Calculated properties

Crystal & System & Method & Shortest interfacial N–Mo bond, adsorbate N to surface Mo [angstrom] & Adsorbate N–H bond length [angstrom] \\
\hline
NH3 adsorbed on Mo(110) precovered with 3.6 PF3 per nm² & 1.12 nm² cell & rev-vdW-DF2 & 2.27 & 1.03 \\